Simulation summary

Q: What does MACE-MPA-0 (machine-learned potential) give for In2TeSe (space group #31)?
A: The polycrystalline shear wave velocity is 1.309 km s⁻¹ and the Debye temperature ΘD from the average sound velocity is 137.0 K.

Task: estimate the PET-MAD-S 1.6 (machine-learned potential) result for Ga5P2Sb3 (space group #44).
Answer: polycrystalline shear wave velocity 2.680 km s⁻¹ and Debye temperature ΘD from the average sound velocity 302.2 K